Co2Ga3 in I4/mmm / DFT (r2SCAN) (remark: the magnetic order is undecided) / net spin moment 0.28 μ_B/atom
Mn3CoAl10 in P63/mmc / DFT (r2SCAN) / shear modulus 79 GPa / Young's modulus E 190 GPa
Bi2MnHfS6 in P21/c / r2SCAN+rVV10 / net spin moment 0.00 μ_B/atom
Bi4O5S in P4/mmm / r2SCAN+rVV10 / theoretical density 7.96 g/cm³ / energy relative to competing phases 243 meV/atom / cohesion energy 3.74 eV per atom
Zr2GeN4 in Cmmm / DFT (r2SCAN) / ΔEf -1.21 eV per atom
NdYSc2O6 in P42/nmc / DFT (r2SCAN) / ΔEf -3.70 eV per atom
Nb5V2N8 (112) in Cmcm / DFT (r2SCAN) / E_surf 2.07 J/m²
CsSr4YAs4 in P21/m / DFT (r2SCAN) / ΔEf -1.21 eV per atom
TiIrF5 in I-4 / r2SCAN+U / volume 15.5 Å³ per atom
LiNdBe2F8 in P21 / DFT (r2SCAN) (remark: 4f moments left out) / net spin moment 0.00 μ_B/atom
NaAg2Cu2Fe5Se10 in I-4 / DFT (r2SCAN) / shear modulus 14 GPa / Young's modulus E 40 GPa
Cr2InC in P63/mmc, double counting: fixed, bands: pbesol, kelvin: 600 / PBEsol+DMFT at 600 K with a fixed double counting, paramagnetic / DMFT gap in the paramagnetic phase 0.0 eV / m*/m_DFT from DMFT 2.08 / Sommerfeld constant per formula unit calculated within DMFT 29.5 mJ/(mol K²) / largest PM-state long-lived site magnetic moment along one axis calculated with DMFT 1.04 Bohr magnetons / maximum root-mean-square z component of the instantaneous local moment in DMFT 2.26 Bohr magnetons
SiO2 in I4/mcm / DFT (r2SCAN) / bulk modulus B0 48 GPa; vs measured: SiO2 (amorphous, vitreous silica): bulk modulus = 37.4 GPa (298 K)
AlSbSiO6 in P321 / r2SCAN+rVV10 / ΔEf -2.52 eV per atom
LiGdHfO4 in Pnnm / PET-OMat, harmonic, on a structure that the potential relaxed and DFT didn't / MLIP-predicted lowest ω_opt(Γ) (< 0 if imaginary) 68 1/cm / maximum phonon frequency at Γ from a machine-learned interatomic potential (no NAC) 659 1/cm / lowest cell-doubling zone-boundary phonon frequency (MLIP, imaginary modes shown as negative) 41 1/cm / MLIP minimum phonon frequency ω_min (negative if imaginary, otherwise 0) 0 1/cm / phonon ω_max (MLIP) 695 1/cm / ⟨ωph⟩ (ML potential) 330 1/cm
Bi2MgSnO8 in Imm2 / r2SCAN+rVV10 / calculated band-gap energy 0.00 eV
SrAgNbO4 in Cccm / DFT (r2SCAN) / volume 15.2 Å³ per atom
BiPtTiO6 in P-3 / r2SCAN+rVV10 / volume 12.1 Å³ per atom
Fe3GaO6 in R-3 / r2SCAN+U / theoretical density 5.51 g/cm³ / energy relative to competing phases 18 meV/atom
Mg2Cd3S5 in Imm2 / DFT (r2SCAN) / ΔEf -1.14 eV per atom
NiCoSnS4 in P21 / r2SCAN+rVV10 / theoretical density 4.88 g/cm³ / energy relative to competing phases 43 meV/atom / cohesion energy 4.17 eV per atom / density of states at the Fermi level 0.20 per eV per atom
cubic spinel Zn2GeO4, nonmagnetic calculation / DFT (r2SCAN) / ΔEf -1.71 eV per atom
BaB5O7N in P21 / an optimally tuned hybrid with spin-orbit coupling / calculated band-gap energy 10.01 eV
Sc2SbS5 in P-3m1 / r2SCAN+rVV10 / ΔEf -1.24 eV per atom